Simulation summary

At the MACE-MPA-0 (machine-learned potential) level, BeGePAs (space group No. 160) shows a lowest optical phonon at the zone centre (negative if imaginary) of 85.65 cm⁻¹.

According to GGA-PBEsol, Ni2GeSi (space group P21/m) has a lowest optical phonon at the zone centre (negative if imaginary) of 127.1 cm⁻¹.